First-principles data

Formula; Space group; Case; Theory; Result; expt.
Zn2SSe; R3m; -; LDA; computed min. direct gap 1.474 eV; -
GaInNAs; Pmm2; -; PBEsol; longest N bond length in the first coordination shell 2.224 angstrom; -
GeSiO4; Cmmm; at 3 GPa; PBEsol; effective mass of electrons 0.36 mₑ; -
Ta₂NiPb₃O₉; Cm; -; PBE+U; average volume per atom 13.7 Å^3/atom; -
ZrTi₅CrN₇; I4mm; shear strain of +2.4% between the [001] and [100] directions; PBEsol; "⟨d_NN⟩ 2.054 angstrom; shortest Ti nearest-neighbour distance 1.962 angstrom; longest Ti bond length in the first coordination shell 2.313 angstrom"; -
B₅P₂As₂Sb; Imm2; -; GFN1-xTB (tight binding); lowest zone-center optical phonon frequency (negative if imaginary) 90.42 1/cm; -
MoSe₂; -; two-dimensional crystal, uniaxial strain of +1.2% in the sheet plane, transverse to the shortest primitive vector; HSE06@PBE; computed min. direct gap 1.857 eV; -
zinc-blende GaN; -; (001) plane strained biaxially by +2%; GW (G0W0@LDA); computed E_gap 2.76 eV; unstrained GaN (zincblende, F-43m): band gap = 3.28 eV (0 K)
NiCoGeSi; P2₁; -; PBE; "shortest Si nearest-neighbour distance 2.359 angstrom; longest Si bond length in the first coordination shell 2.879 angstrom"; -
Al₄GaP₅; Cm; (001) in-plane biaxial strain of +2%, no out-of-plane cell relaxation; PBE+D3(BJ); computed E_gap 1.57 eV; -
GaBAsSb; R3m; at 1 GPa; LDA; average volume per atom 19.1 Å^3/atom; -
CuAu-ordered GaInSb₂; -; -; PET-MAD-S 1.6 (machine-learned potential); "elastic modulus C44 31.63 GPa; Voigt-Reuss-Hill Poisson ratio ν_VRH 0.271; calculated Vickers hardness (empirical relation) 3.608 GPa; polycrystalline longitudinal sound velocity 3.698 km s⁻¹; S-wave velocity of the polycrystalline material 2.072 km s⁻¹; elastic Debye temperature θ_D 216.4 K"; -
W₂ThLaB₈; Amm2; (001) plane strained biaxially by -1.5%; PBEsol; average volume per atom 11.0 Å^3/atom; -
Y₂Sc₃N₅; Immm; -; PBEsol; "G_Hill 143.4 GPa; VRH-averaged elastic modulus E 344.4 GPa"; -
Li₂N₂S₃O₃; C2; -; PBE+D3; effective mass of electrons 1.27 mₑ; -
MgZnSe2; P3m1; +0.75% uniaxial strain along [11-20]; PBE; static relative permittivity 9.1; -